Crystal & System & Method & Remark & Result \\
\hline
SiO$_2$(101) (α-cristobalite, OSiMe3: 2.4 nm⁻², OH: 2.4 nm⁻²) & Cl atom (in Cl2Si; bonded to Si; one of 2 alike) of reacted SiCl2 (turned into CH3Cl2Si (with CH3 from the slab, on Si)), adsorbed at a surface density of 0.61 × 10¹⁴ per cm² & PBEsol ΔSCF on r2SCAN+rVV10 geometries & its lab check passed, but had no case like this; one of several forms of this termination; other products may be lower & Cl 2p3/2 binding energy (referenced to the vacuum level of the adsorbate-free surface, calibrated to one measured line) 204.25 eV \\
fluorinated monoclinic HfO$_2$($\bar{1}$11) surface (18.3 F/nm²) & S atom (in F3S, which has no bond to the surface; bonded to 3 F) of reacted SF4 (split into F3S (with no bond to the surface) and F (on Hf)), adsorbed at a surface density of 0.76 × 10¹⁴ per cm² & r2SCAN on r2SCAN+rVV10 geometries & the surface is metastable, as it has a lower form; other products may be lower; less sure, as electrons probably drifted into a level that the hole pulls down & Bader charge of S with the core hole (hole charge included) 2.38 e; gain in QTAIM electron population of the adsorbate due to the core hole (exaggerates the charge transfer) 0.31 \\